{"compound": "Y5InGa2", "space_group": "Fmmm", "system": "Tl-on-In substitution (Tl_{In}), 1 out of 4", "method": "PBEsol", "density of states within about 0.4 eV of the Fermi energy [states/eV per atom]": 1.034}
{"compound": "Hf3V8Mo", "space_group": "Cm", "system": "neutral vanadium monovacancy (v_{V}) (site 2 of 4), 36-atom simulation cell", "method": "r²SCAN+SOC", "density of states within about 0.4 eV of the Fermi energy [states/eV per atom]": 1.323}
{"compound": "Mg2YSi2", "space_group": "P2/m", "system": "As substituting for Si, 1 in 12", "method": "PBEsol", "density of states within about 0.4 eV of the Fermi energy [states/eV per atom]": 0.351}
{"compound": "RhCu5Al6", "space_group": "Cmmm", "method": "r²SCAN+D3(BJ)-ATM+SOC", "volume per atom [Å³/atom]": 13}